Computed values

Boltzmann equation in PET-MAD, on a structure that the potential relaxed and DFT didn't gives rhombohedral Hg$_{3}$TeO$_{6}$ [#148] (temperature: 300) a mean lattice thermal conductivity at 300 K by the Boltzmann equation in a learned potential of 4.43 W/(m K), a lattice thermal conductivity in its best direction at 300 K by the Boltzmann equation in a learned potential of 4.80 W/(m K), a lattice thermal conductivity in its worst direction at 300 K by the Boltzmann equation in a learned potential of 3.69 W/(m K), a ratio of the best direction's lattice thermal conductivity to the worst's at 300 K by the Boltzmann equation in a learned potential of 1.30, a mean lattice thermal conductivity with one isotope of each element at 300 K by the Boltzmann equation in a learned potential of 4.46 W/(m K) and a mean width of the phonons, as a share of their frequency, at 300 K by the Boltzmann equation in a learned potential of 1.67 %. HSE06 hybrid DFT gives ZnGaNbW2O8 [Cmc21] a net magnetic moment of 0.00 μB/atom. HSE06 hybrid DFT predicts that orthorhombic Zn$_{2}$AsI [#59] has a computed band gap of 1.58 eV. r²SCAN+rVV10 gives monoclinic NaVCl$_{6}$ [#15] a density of 2.56 g/cm³ and a cohesive energy of 3.20 eV/atom.